DFT results

Formula & Space group & Case & Functional & Result \\
\hline
C$_2$CaLi$_3$ & P4/mmm, No. 123 & - & PBEsol & net magnetic moment μ 0.00 μB/atom \\
AsHgO$_3$ & P-31m, No. 162 & - & r2SCAN & electronic part of the relative permittivity (ε$_{el}$) 4.17 \\
C14 Laves phase Na2Ba & P63/mmc & wavelength: 633, thickness: 10 & r²SCAN, from the optical spectrum & free-carrier plasma frequency ω$_p$ 2.24 eV \\
Ca$_5$Na$_2$O$_5$ & I4/mmm, No. 139 & - & r2SCAN & cell volume per atom 16.9 Å^3/atom \\
AuNa$_3$O & Pm-3m, No. 221 & - & r²SCAN with spin-orbit coupling & r2SCAN+SOC band gap 1.31 eV \\
alpha-titanium nitride bromide & Pmmn, No. 59 & - & r2SCAN & electronic part of the relative permittivity (ε$_{el}$) 7.39; minimum optical phonon frequency at q = 0 65 cm^-1; top of the phonon spectrum at Γ with the LO–TO correction applied 723 cm^-1; average frequency of the IR-active modes 149 cm^-1 \\
CdI2-type silicon disulfide & - & - & r²SCAN+rVV10, averaged at 300 K & avg. m$_h$* 0.59 m0 \\
Bi$_4$Li$_2$Ti$_3$ & P6$_3$/mcm, No. 193 & - & r²SCAN+rVV10 & cell volume per atom 22.1 Å^3/atom \\